PET-OMat-S (machine-learned potential) gives tetragonal MoCrC$_{2}$ (space group P4/mmm) (in the unit cell of CrTaC$_{2}$) a shear modulus (VRH average) of 115.2 GPa, a VRH Young's modulus of 283.8 GPa, a C11 of 333.9 GPa, a C12 of 103.0 GPa, a C13 of 83.55 GPa and a C33 of 380.7 GPa.